First-principles data

Within r2SCAN, a Zn atom (bonded to 4 O; 2.63 Å from the defect) at an O vacancy holding two H (charge +2; as one H on metal and a hydroxyl; the missing O was bonded to 1 In, 1 Ga and 1 Zn; nearest metals Ga at 1.8 Å, In at 2.4 Å, Zn at 2.5 Å, Zn at 3.0 Å and Ga at 3.6 Å) in amorphous-phase InGaZnO₄ (remark: such values missed their lab check; a learned potential made the glass; the sign means little, as η is near 1) is found to have a C_Q(⁶⁷Zn) of -12.2 MHz and an asymmetry parameter of the nuclear quadrupole interaction of 0.98.